DFT results

Q: What does DFT-r2SCAN give for Cs3Y2Sb3 (space group Pmmn)?
A: The formation energy is -0.86 eV/atom.

Task: estimate the r2SCAN+rVV10 result for Li2MgI4 (space group I-4).
Answer: formation energy -1.27 eV/atom